{"formula": "CsCl-type RuSi", "sg": "Pm3̄m, No. 221", "xc": "RPBE", "atomic volume [A^3/atom]": 12.8}